Calculated properties

## MnFe (space group P4/mmm)
DFT-r2SCAN results
plasma frequency ωp: 3.82 eV
rms Fermi velocity ⟨v_F²⟩^(1/2): 4.16 ×10⁵ m/s
bulk resistivity × electron mean free path: 15.2 ×10⁻¹⁶ Ω m²
ħω_p,min: 3.20 eV
ωp,max: 4.10 eV
product of resistivity and electron mean free path along the most favourable axis: 13.5 ×10⁻¹⁶ Ω m²

## Zr₂Co₂Sn (space group Cmmm)
DFT-r2SCAN results
maximum integrated spin magnetization within an atomic sphere: 1.22 μ_B

## MnNpI₆ (space group P3̄1m)
r2SCAN+U+rVV10 results
average Bader volume per Mn atom: 13.5 Å3
average Bader volume per Np atom: 21.0 Å3
average Bader volume per I atom: 48.1 Å3

## calcium metasilicate (space group C2/m)
DFT-r2SCAN results
K/G: 1.85
longitudinal elastic wave velocity (vl): 6.85 km s⁻¹
vt: 3.84 km s⁻¹
mean sound velocity vm: 4.27 km s⁻¹
θ_Debye: 554 K
κL,min: 1.5 W/mK
measured: CaSiO3 (wollastonite, P-1): longitudinal speed of sound 7.48 km/s, transverse speed of sound 4.26 km/s, Debye temperature 594 K (from elastic constants)